DFT results

r²SCAN run on orthorhombic SnCoLa4Sb (Cmcm, no. 63), Mössbauer hyperfine parameters of 119Sn finished: isomer shift against CaSnO3 or SnO2 (Sn) = 1.86 mm/s, quadrupole splitting (Sn) = 0.31 mm/s, field gradient Vzz (Sn) = -3.70 ×10²¹ V/m², field gradient's asymmetry (Sn) = 0.13
r²SCAN run on orthorhombic SnRhAgS3 (Cmcm, no. 63), Mössbauer hyperfine parameters of 119Sn finished: isomer shift against CaSnO3 or SnO2 (Sn) = 2.19 mm/s, quadrupole splitting (Sn) = 1.61 mm/s, field gradient Vzz (Sn) = -19.3 ×10²¹ V/m², field gradient's asymmetry (Sn) = 0.17
r²SCAN run on rhombohedral Sn2Rh3Mg2 (R-3m, no. 166), Mössbauer hyperfine parameters of 119Sn finished: isomer shift against CaSnO3 or SnO2 (Sn) = 1.51 mm/s, quadrupole splitting (Sn) = -1.19 mm/s, field gradient Vzz (Sn) = 14.4 ×10²¹ V/m², field gradient's asymmetry (Sn) = 0.00
r²SCAN run on Mn2Pd8Sn (C2/m), 119Sn Mössbauer spectrum finished: isomer shift against CaSnO3 or SnO2 (Sn) = 1.49 mm/s, quadrupole splitting (Sn) = 0.48 mm/s, field gradient Vzz (Sn) = -5.56 ×10²¹ V/m², field gradient's asymmetry (Sn) = 0.45
r²SCAN+rVV10 run on InSnSe (P-3m1), 119Sn Mössbauer spectrum finished: isomer shift against CaSnO3 or SnO2 (Sn) = 1.88 mm/s, quadrupole splitting (Sn) = -0.31 mm/s, field gradient Vzz (Sn) = 3.75 ×10²¹ V/m², field gradient's asymmetry (Sn) = 0.00
r²SCAN run on Ti10Sn6Sb (P-31m), 119Sn Mössbauer spectrum finished: isomer shift against CaSnO3 or SnO2 (Sn) = 1.69 mm/s, quadrupole splitting (Sn) = -0.92 mm/s, field gradient Vzz (Sn) = 10.4 ×10²¹ V/m², field gradient's asymmetry (Sn) = 0.65
r²SCAN run on rhombohedral SnPd4Mg2Ca (R-3m, no. 166), Mössbauer hyperfine parameters of 119Sn finished: isomer shift against CaSnO3 or SnO2 (Sn) = 1.38 mm/s, quadrupole splitting (Sn) = 0.40 mm/s, field gradient Vzz (Sn) = -4.88 ×10²¹ V/m², field gradient's asymmetry (Sn) = 0.00
r²SCAN+rVV10 run on monoclinic SnHBr3 (P21/c, no. 14), Mössbauer hyperfine parameters of 119Sn finished: isomer shift against CaSnO3 or SnO2 (Sn) = 3.95 mm/s, quadrupole splitting (Sn) = 0.70 mm/s, field gradient Vzz (Sn) = -8.25 ×10²¹ V/m², field gradient's asymmetry (Sn) = 0.40
r²SCAN run on monoclinic SnPd2As (P21/c, no. 14), Mössbauer hyperfine parameters of 119Sn finished: isomer shift against CaSnO3 or SnO2 (Sn) = 2.02 mm/s, quadrupole splitting (Sn) = 0.74 mm/s, field gradient Vzz (Sn) = -8.16 ×10²¹ V/m², field gradient's asymmetry (Sn) = 0.79
r²SCAN+rVV10 run on Ag3SnCl8 (C222), 119Sn Mössbauer spectrum finished: isomer shift against CaSnO3 or SnO2 (Sn) = 0.75 mm/s, quadrupole splitting (Sn) = -0.35 mm/s, field gradient Vzz (Sn) = 4.18 ×10²¹ V/m², field gradient's asymmetry (Sn) = 0.20
r²SCAN run on hexagonal Nb3SnS6 (P63/mcm, no. 193), Mössbauer hyperfine parameters of 119Sn finished: isomer shift against CaSnO3 or SnO2 (Sn) = 3.83 mm/s, quadrupole splitting (Sn) = 0.15 mm/s, field gradient Vzz (Sn) = -1.76 ×10²¹ V/m², field gradient's asymmetry (Sn) = 0.00
r²SCAN+rVV10 run on triclinic SnK2Se3 (P-1, no. 2), Mössbauer hyperfine parameters of 119Sn finished: isomer shift against CaSnO3 or SnO2 (Sn) = 1.51 mm/s, quadrupole splitting (Sn) = 1.13 mm/s, field gradient Vzz (Sn) = 11.8 ×10²¹ V/m², field gradient's asymmetry (Sn) = 0.99
r²SCAN run on CrSnVO6 (P42nm), 119Sn Mössbauer spectrum finished: isomer shift against CaSnO3 or SnO2 (Sn) = 0.13 mm/s, quadrupole splitting (Sn) = 0.31 mm/s, field gradient Vzz (Sn) = -3.66 ×10²¹ V/m², field gradient's asymmetry (Sn) = 0.30
r²SCAN run on tetragonal SnGaZn2Pd4 (P4/mmm, no. 123), Mössbauer hyperfine parameters of 119Sn finished: isomer shift against CaSnO3 or SnO2 (Sn) = 1.41 mm/s, quadrupole splitting (Sn) = 0.33 mm/s, field gradient Vzz (Sn) = -3.95 ×10²¹ V/m², field gradient's asymmetry (Sn) = 0.00
r²SCAN+rVV10 run on ZnIn2SnSb4 (I-42m), 119Sn Mössbauer spectrum finished: isomer shift against CaSnO3 or SnO2 (Sn) = 1.97 mm/s, quadrupole splitting (Sn) = -0.08 mm/s, field gradient Vzz (Sn) = 0.94 ×10²¹ V/m², field gradient's asymmetry (Sn) = 0.00
r²SCAN+rVV10 run on cubic SnCd3Rb4Br12 (Im-3m, no. 229), Mössbauer hyperfine parameters of 119Sn finished: isomer shift against CaSnO3 or SnO2 (Sn) = 4.02 mm/s, quadrupole splitting (Sn) = 0.00 mm/s
r²SCAN run on Mg14GaSn (Amm2), 119Sn Mössbauer spectrum finished: isomer shift against CaSnO3 or SnO2 (Sn) = 2.27 mm/s
r²SCAN run on PdCuSn2 (P-3m1), 119Sn Mössbauer spectrum finished: isomer shift against CaSnO3 or SnO2 (Sn) = 2.00 mm/s, quadrupole splitting (Sn) = -0.41 mm/s, field gradient Vzz (Sn) = 5.00 ×10²¹ V/m², field gradient's asymmetry (Sn) = 0.00
r²SCAN run on tetragonal SnPd7Si2 (I4/mmm, no. 139), Mössbauer hyperfine parameters of 119Sn finished: isomer shift against CaSnO3 or SnO2 (Sn) = 1.58 mm/s, quadrupole splitting (Sn) = 0.07 mm/s, field gradient Vzz (Sn) = -0.86 ×10²¹ V/m², field gradient's asymmetry (Sn) = 0.00
r²SCAN run on monoclinic SnSrSiS4 (P21/m, no. 11), Mössbauer hyperfine parameters of 119Sn finished: isomer shift against CaSnO3 or SnO2 (Sn) = 3.91 mm/s, quadrupole splitting (Sn) = 0.23 mm/s, field gradient Vzz (Sn) = -2.61 ×10²¹ V/m², field gradient's asymmetry (Sn) = 0.66
r²SCAN run on orthorhombic SnIn2Pd2RhLa3 (Amm2, no. 38), Mössbauer hyperfine parameters of 119Sn finished: isomer shift against CaSnO3 or SnO2 (Sn) = 1.77 mm/s, quadrupole splitting (Sn) = 0.96 mm/s, field gradient Vzz (Sn) = -10.5 ×10²¹ V/m², field gradient's asymmetry (Sn) = 0.82
r²SCAN+rVV10 run on monoclinic SnBa2S4 (P21/c, no. 14), Mössbauer hyperfine parameters of 119Sn finished: isomer shift against CaSnO3 or SnO2 (Sn) = 1.27 mm/s, quadrupole splitting (Sn) = 0.35 mm/s, field gradient Vzz (Sn) = -4.16 ×10²¹ V/m², field gradient's asymmetry (Sn) = 0.26
r²SCAN run on La3AgAl3Sn2 (P-62m), 119Sn Mössbauer spectrum finished: isomer shift against CaSnO3 or SnO2 (Sn) = 1.97 mm/s, quadrupole splitting (Sn) = 1.69 mm/s, field gradient Vzz (Sn) = -20.4 ×10²¹ V/m², field gradient's asymmetry (Sn) = 0.00
r²SCAN+rVV10 run on monoclinic SnTl2Rb2Br6 (C2/m, no. 12), Mössbauer hyperfine parameters of 119Sn finished: isomer shift against CaSnO3 or SnO2 (Sn) = 4.21 mm/s, quadrupole splitting (Sn) = -0.03 mm/s, field gradient Vzz (Sn) = 0.40 ×10²¹ V/m², field gradient's asymmetry (Sn) = 0.07